Q: What does DFT-r2SCAN give for Y on B's site in cubic BAs (F-43m) (neutral, Y relaxed off the site, like an interstitial beside a vacancy)?
A: The interatomic distance from Y to each of its 3 nearest As among the neighbours of Y and of its original site is 2.50 Å, the Y–As bond-stretching force constant k (3 closest As among the neighbours of Y and of its original site) is 14.1 eV/Å², the interatomic distance from Y to each of its 3 nearest B among the neighbours of Y and of its original site is 2.71 Å, the Y–B bond-stretching force constant k (3 closest B among the neighbours of Y and of its original site) is 2.3 eV/Å², the yttrium–arsenic separation for the 4th closest As in the combined coordination environment of Y and its unrelaxed site is 2.93 Å and the k_stretch(Y–As) for the 4th closest As to Y among those adjacent to it or to its initial site is 3.4 eV/Å².